formula, system, theory, calculated electronic band gap [eV]
3R-CuAlO2, ε_biax = +3% in the (10-10) plane, HSE06, 3.09